Simulation summary

Compound & Case & Functional & Remark & Charge state stable throughout the band gap of amorphous InGa$_{3}$Zn$_{2}$O$_{8}$ [e] \\
\hline
Si on Hf's site near the interface of amorphous HfO2 on amorphous InGa3Zn2O8 & 0.8 Å into the amorphous HfO2 from interface 2, at a site bonded to 6 O & HISS & one site in one model; shallow levels aren't counted & 0.00 \\
regular Al atom (as a self-trapping site) near the interface of amorphous Al2O3 on amorphous InGa3Zn2O8 & 1.9 Å from interface 2 in a-Al$_{2}$O$_{3}$, coordinated by 4 O & HISS & one site in one model; shallow levels aren't counted & 0.00 \\